First-principles data

Formula; Space group; Functional; Energy of the dominant peak in the electron energy-loss spectrum from time-dependent DFT [eV]
Nb2CN; R-3m; time-dependent r²SCAN; 24.9
Tc2N; P63/mmc; time-dependent LDA; 29.7
Al3V12C8; P63/mcm; time-dependent r²SCAN; 24.4
V2Os7C; P63/mmc; time-dependent r²SCAN; 30.2
Os3Tc2C; P-6m2; time-dependent r²SCAN; 30.5
CrLa3S6; Pnnm; time-dependent r²SCAN; 26.2
aluminum phosphide (AlP); Pbam; time-dependent r²SCAN; 16.8
IrOsRe6; Pmm2; time-dependent r²SCAN; 29.4
Re7Ir; Pmma; time-dependent r²SCAN; 29.0
BaMgSiS4; Ama2; time-dependent r²SCAN; 20.2
Ir6NbLi; Fm-3m; time-dependent r²SCAN; 29.8
LiAlSiS4; I-4; time-dependent r²SCAN; 19.1